Calculated properties

| Compound | Space group | Functional | Remark | Result | observed |
|---|---|---|---|---|---|
| Tl2P2S6 | Immm, No. 71 | r2SCANh | - | calculated least direct gap 2.69 eV; density 4.29 g/cm³; energy above competing phases -40 meV/atom | - |
| Rb2Pb2Se3 | I213 | r2SCAN+rVV10 | - | volume 38.4 Å³ per atom | - |
| Cs2P4O11 | C2, No. 5 | DD-r2SCANH with spin-orbit coupling | - | calculated band gap 10.03 eV | - |
| RbCdZrF7 | Cmcm, No. 63 | r²SCAN | - | volume 16.1 Å³ per atom | - |
| Co3H | P63/mmc, No. 194 | r²SCAN | - | formation energy 0.05 eV per atom | - |
| TiTeI | P63mc, No. 186 | r2SCAN+rVV10 | - | density 5.74 g/cm³; cohesive energy 3.77 eV/atom | - |
| LiP | P21/c, No. 14 | HSE | - | calculated least direct gap 1.80 eV | - |
| VMo2O6 | P42/mnm, No. 136 | r²SCAN | - | volume 10.6 Å³ per atom | - |
| NiOsO3(OH) | Cc, No. 9 | r2SCAN+U | - | largest altermagnetic splitting 0.60 eV; mean altermagnetic splitting 0.109 eV; lead of the best altermagnetic order over the best other 13.2 meV per magnetic atom | - |
| CaMo2O7 | Cmc21, No. 36 | r2SCAN+U | - | volume 12.6 Å³ per atom | - |
| Gd3AuN | Pm-3m, No. 221 | r²SCAN | - | volume 22.2 Å³ per atom | - |
| Ag2SbAsS4 | P1, No. 1 | r2SCAN+rVV10 | - | volume 21.6 Å³ per atom | - |
| Hf2Zr3CSb3 | P63/mcm | r²SCAN | - | density 9.47 g/cm³; cohesive energy 5.80 eV/atom; states at Fermi level 0.67 per eV per atom | - |
| RbBi2F7 | P-1 | GGA-PBE | - | density 5.38 g/cm³; energy above competing phases 59 meV/atom; cohesive energy 3.86 eV/atom | - |
| Cr3CoPt4 | P4/mmm | GGA-PBE | - | net magnetic moment 0.00 μB per atom | - |
| SrYCo2O6 | Cm | r²SCAN | - | volume 10.8 Å³ per atom | - |
| ScRhAl | P-62m, No. 189 | r²SCAN | - | volume 17.0 Å³ per atom | - |
| Cr2O5 | C2/c | r2SCAN+U | - | formation energy -1.73 eV per atom | - |
| KNa2PS4 | I-42m, No. 121 | r2SCAN+rVV10 | - | volume 24.4 Å³ per atom | - |
| Ni5Si2Te8 | R-3m, No. 166 | r2SCAN+rVV10 | - | calculated band gap 0.00 eV | - |
| LiBO2 | Pna21, No. 33 | HSE | - | formation energy -2.49 eV per atom | LiBO2 (P21/c): formation enthalpy = -246 kcal/mol (polycrystal, 298 K, solution calorimetry) |
| Fe(OH)Cl2·H2O | P1 | HSE06+D3 | - | calculated least direct gap 3.22 eV; density 2.51 g/cm³ | - |
| Sb2O3 | P-3m1, No. 164 | GGA-PBE | - | net magnetic moment 0.00 μB per atom | - |
| K4RuO4 | I4/m, No. 87 | r²SCAN | - | net magnetic moment 0.00 μB per atom | - |
| Ta2CAs | P63/mmc, No. 194 | r²SCAN | - | density 13.18 g/cm³; energy above competing phases 70 meV/atom; cohesive energy 7.20 eV/atom; states at Fermi level 0.59 per eV per atom | - |
| Zr3FeB4 | Pmmm, No. 47 | GGA-PBE | - | volume 11.8 Å³ per atom | - |
| Mn2Ni6H | Fm-3m, No. 225 | r²SCAN | - | largest atomic moment 3.66 μB; magnetisation 1.39 T; size of the spin polarisation at Fermi level 31 %; lead of parallel spins over the best other order 92 meV per magnetic atom | - |
| Sr2FeO3Br | I4mm | r2SCAN+U+rVV10 | - | calculated least direct gap 3.20 eV | - |
| RhZnGe | P4/nmm, No. 129 | the learned potential PET-MAD, at its own relaxed structure and not DFT's | - | volume in a learned potential, at its own relaxed structure 15.50 Å³ per atom; formation energy in a learned potential, at its own relaxed structures -0.418 eV per atom; energy above rivals in a learned potential, at its own relaxed structures 14 meV per atom | - |
| defect chalcopyrite HgGa2S4 | - | an optimally tuned hybrid (PBE-based) | - | tuned share of exact exchange at short range 26.1 %; spread of the Wannier function that it's tuned on 2.32 Å² | - |
| ZrGe3Se3S2 | P3m1, No. 156 | r2SCAN+rVV10 | - | volume 23.8 Å³ per atom | - |
| Li2PrZn4 | I4/mmm, No. 139 | r²SCAN | 4f moments left out | net magnetic moment 0.00 μB per atom | - |